Computed values

C dangling bond (three Si back bonds) near the interface of SiO2 with the polar faces of 4H-SiC, 0.8 Å into the 4H-SiC from interface 2, the C face, (000-1), of 4H-SiC against SiO2, total charge +1, reaction: among the atoms of C-H + H on an anion, a step that breaks O-H and forms C-H / r2SCAN + harmonic transition-state theory (remark: one path at one site in one model; a more direct path may be much lower; only H's modes are counted; no tunnelling; the same calculation in HSE06 missed its lab check) / deuterium kinetic isotope effect (k_H/k_D) for the backward reaction at 125 °C: 3.0 / deuterium kinetic isotope effect (k_H/k_D) for the backward reaction at 400 °C: 2.0